DFT results

Q: What does ωB97M-V/C-PCM//B3LYP-D4 give for acid hydrolysis of the Si–N bond in the silicon nitride cluster model Si(NH2)2(OH)-NHSiH3 by H3O⁺ in aqueous solution (microsolvated by 2 extra waters, 1 mol/L etchant, associative route) (remark: this method missed its lab check; the change with temperature is unreliable; probably overstates the barrier, as another protonated group would leave first; ωB97M-V's Si-N barriers are far below those from measured etch rates)?
A: The log10 of the per-bond transition state theory rate in s⁻¹ at 80 °C in 1 M etchant is 4.1 and the log10 of the per-bond transition state theory rate in s⁻¹ at 160 °C in 1 M etchant is 5.4.

Q: What does ωB97M-V/C-PCM//B3LYP-D4 give for aqueous cleavage of the Ge-O bond in Ge(GeH3)2(OH)-OGeH3 (cluster model of germanium's native oxide) by H3PO4 (microsolvated by 3 extra waters, 1 mol/L etchant, associative route) (remark: this method missed its lab check; the change with temperature is unreliable)?
A: The log10 of the per-bond transition state theory rate in s⁻¹ at 80 °C in 1 M etchant is 0.9 and the log10 of the per-bond transition state theory rate in s⁻¹ at 160 °C in 1 M etchant is 1.1.

Task: estimate the ωB97M-V/C-PCM//B3LYP-D4 result for F⁻-induced Si-N bond rupture with NH4⁺ present in the Si(CH2SiH3)(OH)2-NHSiH3 cluster model of SiCN in aqueous media (microsolvated by 3 additional H2O, c(preassociated etchant) = 1 mol/L, associative path) (remark: this method missed its lab check; the change with temperature is unreliable; ωB97M-V's Si-N barriers are far below those from measured etch rates).
Answer: log10(k_Eyring/s⁻¹) per bond at 80 °C with 1 mol/L pre-associated etchant 3.0

Task: estimate the PBE0-D3(BJ)/SMD//B3LYP-D4 result for the cleavage of the Ge–Ge bond in GeH2(GeH3)-GeH3 (Ge cluster model) by F⁻ in aqueous solution (1 M etchant, +6 explicit H2O, direct reaction, no adduct formed) (remark: this method missed its lab check; the change with temperature is unreliable; ωB97M-V's barriers for Ge and SiGe are far above those from measured etch rates).
Answer: log10 of the per-bond transition state theory rate in s⁻¹ at 80 °C in 1 M etchant -10.6